crystal; symmetry; system; theory; result; measured
skutterudite Sn3Ir2S3; -; -; r²SCAN; net magnetic moment 0.00 μB per atom; -
L10 PdAg; P4/mmm; (001) surface; r2SCAN+rVV10; surface energy 1.73 J/m²; -
trigonal Ac2Ti3O9; P-3m1; (11-21) surface plane; r²SCAN; surface energy 1.04 J/m²; -
C15 NbCo2; Fd-3m; -; r²SCAN; formation energy -0.07 eV per atom; formation enthalpy = -13.7 kcal/mol (298 K)
orthorhombic Ta2SbO6F3; I222; -; r²SCAN; "density 5.87 g/cm³; energy above competing phases 31 meV/atom; cohesive energy 5.91 eV/atom"; -
orthorhombic Ca3Si2B15; Cmmm; -; r²SCAN; "density 2.47 g/cm³; energy above competing phases 26 meV/atom; cohesive energy 5.85 eV/atom; states at Fermi level 0.07 per eV per atom"; -
TaPtGa; F-43m; -; r²SCAN; "density 13.58 g/cm³; energy above competing phases -90 meV/atom; cohesive energy 6.18 eV/atom"; -
tetragonal Cs2MgGeTe2S2; P-421m; -; HSEsol; net magnetic moment 0.00 μB per atom; -
GaCrMo2O8; Immm; -; r²SCAN; "shear modulus 123 GPa; Young's modulus 315 GPa"; -
orthorhombic AgZnF7; Imma; (001) surface plane; r2SCAN+rVV10; "semilocal ionisation energy 10.36 eV; semilocal electron affinity 9.89 eV"; -
Th2Cu3Ag; P6/mmm; (0001) surface; r²SCAN; surface energy 1.37 J/m²; -
monoclinic La(SeO3)F; P21/c; -; r2SCAN+U ΔSCF, scaled to measurement; estimated energy of Ce³⁺'s lowest 4f-5d absorption 3.94 eV; -
trigonal KYZn4P4; P-3m1; -; HSE; calculated least direct gap 1.83 eV; -
LuTa2C3; C2/m; (131) surface; r²SCAN; work function 3.43 eV; -
rhombohedral WPoO6; R-3; -; r2SCAN+U; volume 12.9 Å³ per atom; -
orthorhombic BaSi4O9; Ama2; -; r²SCAN; bulk modulus 48 GPa; -